Calculated properties

Compound; Symmetry; System; Functional; Result
YScGa; P4/nmm; (100) surface, 12.7 Å film; HSE; N(E) within ~0.2 eV of EF 0.856 states/eV per atom
WPtAu; P4/nmm; -; BLYP; N(E) within ~0.2 eV of EF 0.428 states/eV per atom
L21 TaNi₂Ga; -; -; GGA-PBEsol; "N(E) within ~0.2 eV of EF 0.548 states/eV per atom; average vF 3.641 10⁵ m/s"
La₆AgIn₅; -; slab model of the (010) surface, ≈8-Å-thick layer, film plane {110} in the underlying cubic frame; WC; N(E) within ~0.2 eV of EF 1.299 states/eV per atom